Simulation summary

## braggite Pt3PdS4, iodine-on-sulfur substitution, 1/16 substitution
DFT (LDA) results
remark: doubtful: it includes the strain energy of another functional's geometry
substitution energy: 2.09 eV

## Al4Ga3PAs6 (Cm), cadmium-on-gallium substitution (next to 2 As and 2 P), 1/6 substitution
r²SCAN+D3(BJ) results
remark: doubtful: it includes the strain energy of another functional's geometry
substitution energy: 1.41 eV

## ZnLa2O4 (P-1), arsenic-on-oxygen substitution (site 4 of 4), 1/16 substitution
SevenNet-l3i5+D3(BJ) (machine-learned potential) results
substitution energy: 3.80 eV

## Ba4Au3Zn (Pmm2), Ga substituting for Zn, 1 in 4
PET-OMAD-S (machine-learned potential) results
substitution energy: -0.37 eV

## Al3In3PAs5 (Pm), magnesium-on-aluminum substitution (next to 3 As and 1 P), 1/6 substitution
PET-OMat-S+D3(BJ) (machine-learned potential) results
substitution energy: 0.28 eV

## Ni5Mn2Ge (Pbam), zinc-on-nickel substitution (site 3 of 3), 1/20 substitution
DFT-PBEsol results
substitution energy: 0.38 eV

## TaCaSr2O6 (P21/c), lanthanum-on-calcium substitution, 1/4 substitution
r²SCAN+SOC results
remark: doubtful: it includes the strain energy of another functional's geometry
substitution energy: -3.39 eV

## ordered Ge0.75Si0.25 (R3m), aluminum-on-germanium substitution (site 1 of 6), 1/24 substitution
DFT (LDA) results
remark: doubtful: it includes the strain energy of another functional's geometry
substitution energy: 0.36 eV

## Y3SbO7 (Cmcm), bismuth-on-antimony substitution, 1/4 substitution
DFT-PBEsol results
substitution energy: 2.61 eV

## Co7Rh (P-6m2), aluminum-on-cobalt substitution (site 1 of 3), 1/21 substitution
DFT-HSE06 results
remark: doubtful
substitution energy: -1.28 eV

## Sn2GeTe4 (P-1), aluminum-on-tin substitution, 1/10 substitution
DFT (LDA) results
remark: doubtful: it includes the strain energy of another functional's geometry
substitution energy: -0.38 eV

## BeCd3O4 (Pmn21), Bi substituting for Cd (site 2 of 2), 1 in 12
SevenNet-l3i5 (machine-learned potential) results
substitution energy: 0.30 eV

## HgTe (P3221), scandium-on-mercury substitution, 1/12 substitution
DFT-HSE06 results
remark: doubtful: it includes the strain energy of another functional's geometry
substitution energy: -1.61 eV

## CaB2GeO6 (R-3), indium-on-germanium substitution, 1/4 substitution
r²SCAN+rVV10 results
substitution energy: 2.60 eV

## Pt2PdNi3 (C2), Ga substituting for Ni (site 3 of 3), 1 in 18
DFT-PBEsol results
substitution energy: -1.17 eV

## chalcopyrite SnCdAs2, manganese-on-cadmium substitution, 1/8 substitution
DFT-r2SCAN results
substitution energy: -0.13 eV

## CoRhZr4 (I422), scandium-on-zirconium substitution, 1/16 substitution
DFT-PBEsol results
substitution energy: 0.06 eV

## Rh3Ir3Sc2B4 (P2/m), iron-on-rhodium substitution (site 1 of 3), 1/6 substitution
DFT-HSE06 results
remark: doubtful: it includes the strain energy of another functional's geometry
substitution energy: 1.18 eV

## Ir7Ti (Fm-3m), gold-on-iridium substitution (next to 10 Ir and 2 Ti), 1/28 substitution
DFT-HSE06 results
substitution energy: 1.44 eV

## Sn4Ni2Co (R-3m), zinc-on-nickel substitution, 1/8 substitution
DFT-PBEsol results
substitution energy: 0.68 eV

## wolframite-type NbInO4, mercury-on-indium substitution, 1/4 substitution
DFT-r2SCAN results
substitution energy: 5.42 eV

## AgPt5Si (P4/mmm), gallium-on-silicon substitution, 1/4 substitution
optB86b-vdW results
remark: doubtful: it includes the strain energy of another functional's geometry
substitution energy: 1.06 eV

## Ta2Ti3C4 (C2/m), molybdenum-on-tantalum substitution, 1/6 substitution
PET-OMat-S (machine-learned potential) results
substitution energy: 0.73 eV

## Sn3TiS4Se4 (Pm), antimony-on-tin substitution (site 3 of 3), 1/6 substitution
r²SCAN+D3(BJ) results
substitution energy: 0.89 eV